Simulation summary

Formula	Symmetry	Method	Result
Ag2 Ca8 Ni1	C2/m	r2SCAN	mean atomic volume 34 A^3/atom
Ir2 La1 Ti2	I4/mmm	r2SCAN	La 5d orbital occupancy per atom 2.2; EF-referenced center of mass of the occupied La 5d partial DOS -2.39 eV; La 4f orbital occupancy per atom 0.2; EF-referenced center of mass of the occupied La 4f partial DOS -2.11 eV; Ti 3d orbital occupancy per atom 2.8; EF-referenced center of mass of the occupied Ti 3d partial DOS -2.19 eV
Ba4Cu3TiO9	Pm-3n	r2SCAN	spacing between the uppermost valence band and the next one of like spin 0.00 eV
Hf1 Ir2 Si2	I4/mmm	r2SCAN	avg. Bader charge (Hf) 1.84 e; avg. Bader charge (Ir) -1.73 e; avg. Bader charge (Si) 0.81 e
Bi1 Ca1 Rh1	Pnma	r2SCAN	elastic stiffness C44 34.0 GPa; elastic stiffness C55 20.3 GPa; elastic stiffness C66 22.7 GPa
Ta3 W1	Cmmm	r2SCAN	calculated Eg (with SOC) 0.00 eV
Cd1 Nd1	Pm-3m	r2SCAN	5d-projected local density of states at the Fermi level per eV per neodymium atom 1.37; 4d-projected local density of states at the Fermi level per eV per cadmium atom 0.013
Hf1 Mn1 Pt2	P4/mmm	r2SCAN	position of the reflectivity dip 410 nm; reflectance at the dip minimum 36 %
C7H12AgBrN2O7S	P-1	r²SCAN+rVV10	splitting of the top two valence bands 0.04 eV
Ga5 Mg6 N1	R-3c	r2SCAN	lightness (L*) 81; CIELAB a* -1; CIE b* -2; CIE 1976 a,b chroma 2
Au1 C1 N1	P6mm	r²SCAN+rVV10	avg. Bader charge (Au) 0.43 e; avg. Bader charge (C) 0.97 e; avg. Bader charge (N) -1.40 e
At1 Li1 Mg2 O6	R3	HSE06	calculated direct gap Eg^dir 3.05 eV; calculated Eg (with SOC) 2.99 eV; calculated direct band gap with SOC 3.08 eV